Calculated properties

- orthorhombic NbTaP2 (Imm2, no. 44): PET-OMat-S (machine-learned potential) (remark: without LO-TO splitting) maximum zone-center phonon frequency (no LO-TO splitting) 383 cm^-1